Computed values

With r2SCAN, we obtain for Ge migration by the interstitial mechanism in MgO (Fm-3m) (rock-salt, charge +2) a migration barrier (in all three dimensions) of 1.75 eV.
Calculations on C on Si's site next to P on Si's site in zinc-blende SiGe (F-43m) (an ordered alloy) with HSE06 (remark: C_Si–P_Si(+1) can rearrange into a lower defect; C_Si(0) can rearrange into a lower defect; P_Si(+1) can rearrange into a lower defect) yield a binding energy (positive if they attract) (C_Si(0) + P_Si(+1) → C_Si–P_Si(+1)) of 0.00 eV.
With r²SCAN+rVV10, we obtain for the neutral vanadium vacancy in VAgP<sub>2</sub>S<sub>6</sub> (#13) (under vanadium-rich conditions) a unrelaxed formation energy of 5.33 eV and a change of net moment of 1 μB.
Calculations on the C<sub>10</sub>H<sub>18</sub>MnN<sub>2</sub>O<sub>8</sub>(010) surface (#14) (2 H (out of 3 H) termination above CH (out of CH<sub>2</sub>O), H, HN, CH, HO (out of CH<sub>2</sub>O), CO, H (out of 3 H) and CO<sub>2</sub>, from the bulk band edges) with HSE06 yield an electron affinity of 0.9 eV.
Calculations on the neutral N vacancy in MoSr<sub>3</sub>N<sub>4</sub> (#15) (Wyckoff site 8f, x = 0.05, y = 0.22, z = 0.38, N-rich chemical potential) with r2SCAN yield a defect formation energy of 2.6 eV.
With r²SCAN+rVV10 with HSE06 band edges, we obtain for substitutional Zr on the Sm site in SmNaSe<sub>2</sub> (#166) (remark: further charges may be stable; 4f levels left out) a transition level above valence band (+1/0) of 2.04 eV and a transition level below conduction band (+1/0) of 0.50 eV.
With r2SCAN, we obtain for the neutral Mn vacancy in RhMnP (#189) (under manganese-rich conditions) a unrelaxed formation energy of 1.17 eV and a change of net moment of 3.8 μB.
With HSE06, we obtain for the ordered SrZr<sub>0.25</sub>Ti<sub>0.75</sub>O<sub>3</sub>(100) surface (#123) (Sr<sub>4</sub>O<sub>4</sub> termination above ZrTi<sub>3</sub>O<sub>8</sub>, from the bulk band edges) an electron affinity of 1.4 eV.